Calculated properties

LiCd$_3$Co$_4$Mn$_8$S$_{16}$ (space group #115), transition: Curie by r²SCAN fit to orders => MFA Curie temperature from a fit to different magnetic orderings 569 K, θ$_{CW}$ (fit to energies of magnetic configurations) -725 K, magnon bandwidth from energy mapping 178 meV
Ba2TeSe (space group R-3m) by r²SCAN+rVV10 => theoretical density 5.06 g/cm3, energy relative to the most stable decomposition products 12 meV/atom, atomization energy per atom 4.66 eV per atom
SrFe$_6$Sb (space group #12) by r²SCAN => enthalpy of formation -0.22 eV per atom
SrMnO(BO$_3$) (space group #62) by r²SCAN+U => bulk modulus B 114 GPa
YRuO6Cl (space group Pc) by r²SCAN+rVV10 => max. atomic moment 0.89 μ_B, magnetisation μ$_{0M}$ 0.00 T
LuYCo$_2$C$_2$ (space group #47) by r²SCAN => max. atomic moment 1.34 μ_B, magnetisation μ$_{0M}$ 0.00 T, magnitude of the spin polarisation of the Fermi-level density of states 0.00 %, energy of the lowest non-ferromagnetic order relative to the ferromagnetic state -52 meV per magnetic atom
ZnAlSbSe (space group #29) by r²SCAN+rVV10 => theoretical density 4.75 g/cm3, energy relative to the most stable decomposition products 23 meV/atom, atomization energy per atom 3.24 eV per atom
BeGeW$_2$Te$_6$ (space group #1) by r²SCAN+rVV10 => enthalpy of formation -0.12 eV per atom